Computed values

Na3NbOF6 in P212121, #19 was studied in r2SCAN meta-GGA, where its avg. Bader vol. (Na) equals 8.2 Å3, its avg. Bader vol. (Nb) equals 8.7 Å3, its avg. Bader vol. (O) equals 16.3 Å3 and its avg. Bader vol. (F) equals 14.3 Å3.
NdCo9Si2 in I41/amd was studied in r2SCAN meta-GGA, where its avg. Bader vol. (Nd) equals 17.4 Å3, its avg. Bader vol. (Co) equals 12.1 Å3 and its avg. Bader vol. (Si) equals 11.7 Å3.
Within r2SCAN meta-GGA, LaY2Al9 in R-3m is found to have an avg. Bader vol. (La) of 23.6 Å3, an avg. Bader vol. (Y) of 17.2 Å3 and an avg. Bader vol. (Al) of 20.1 Å3.
Within r2SCAN meta-GGA, Sr6In2P in P21/c, #14 is found to have an avg. Bader vol. (Sr) of 28.5 Å3, an avg. Bader vol. (In) of 75.0 Å3 and an avg. Bader vol. (P) of 42.5 Å3.
Sr3Cu2Sc2O5S2 in I4/mmm, #139 was studied in r2SCAN meta-GGA, where its avg. Bader vol. (Sr) equals 17.0 Å3, its avg. Bader vol. (Cu) equals 13.2 Å3, its avg. Bader vol. (Sc) equals 8.5 Å3, its avg. Bader vol. (O) equals 14.6 Å3 and its avg. Bader vol. (S) equals 23.8 Å3.
Within r2SCAN meta-GGA, PbLuCuS3 in Cmcm is found to have an avg. Bader vol. (Pb) of 23.3 Å3, an avg. Bader vol. (Lu) of 13.4 Å3, an avg. Bader vol. (Cu) of 12.6 Å3 and an avg. Bader vol. (S) of 25.5 Å3.
Within r2SCAN meta-GGA, BaPd6In6 in Immm, #71 is found to have an avg. Bader vol. (Ba) of 23.8 Å3, an avg. Bader vol. (Pd) of 19.3 Å3 and an avg. Bader vol. (In) of 19.7 Å3.
Ti2Si in P63/mmc was studied in r2SCAN meta-GGA, where its avg. Bader vol. (Ti) equals 11.6 Å3 and its avg. Bader vol. (Si) equals 21.7 Å3.